formula  space group  method  interband ε_2 averaged over 800–2500 nm
TiVCo  Cmcm  r2SCAN  40
Y2MgInC  P4/mmm  r2SCAN  16
hexagonal AlVNb2B8  P6/mmm  r2SCAN  32
tetragonal Rh4ScLa2P3  P-4m2  r2SCAN  24
monoclinic InAu11Ca  C2/m  r2SCAN  44
orthorhombic Ir5Cr  Cmmm  r2SCAN  57
monoclinic BiTeSe4  P2/m  r2SCAN+rVV10  5.8
tetragonal Sn3AgMg4Ba2  P-4m2  r2SCAN  17